Calculated properties

1. Al1 F6 Pt1 (space group C2/m): rVV10 bulk modulus 48 GPa